Calculated properties

When Li2BeSiSe4 (I-4) is calculated with LDA (remark: doubtful), the electron effective mass is 1.43 mₑ.

We ran GLLB-SC on Ba3SSe2 (Immm) (remark: doubtful) and found that its electron effective mass is 0.45 mₑ.

When MgCd3TeS3 (Cm) is calculated with r²SCAN, the electron effective mass is 0.18 mₑ.

When the strontium aluminum vanadium oxide Sr2AlVO6 (Fm-3m) is calculated with PBEsol, the electron effective mass is 1.18 mₑ.

We ran BLYP on the scandium indium sulfide ScInS2 (R3m) and found that its electron effective mass is 0.46 mₑ.

When Cu2BeSiS3Se (Cm) is calculated with PBEsol, the electron effective mass is 0.40 mₑ.

When BeZn2S3 (Imm2) is calculated with LDA (remark: doubtful), the electron effective mass is 0.42 mₑ.

We ran PBEsol on LiZnP (P63mc) and found that its electron effective mass is 0.20 mₑ.

When the magnesium zirconium oxide Mg2ZrO4 (Imma) is calculated with PBEsol, the electron effective mass is 1.13 mₑ.

We ran WC on Sr2SF2 (P-3m1) and found that its electron effective mass is 0.45 mₑ.

We ran PBEsol on the cesium rubidium oxide CsRb3O4 (C2) and found that its electron effective mass is 1.03 mₑ.

When Li2ThGeS4 (P2/m) is calculated with TASK, the electron effective mass is 0.94 mₑ.

When Ga3AlSb3As (Pm) is calculated with mBJ, the electron effective mass is 0.07 mₑ.

We ran r²SCAN on LiZrIrSn intermetallic (F-43m) and found that its electron effective mass is 0.53 mₑ.

When InB3N4 (P-43m) is calculated with LDA, the electron effective mass is 0.94 mₑ.

We ran r²SCAN on ZnTa2O6 (Imm2) (remark: doubtful) and found that its electron effective mass is 0.80 mₑ.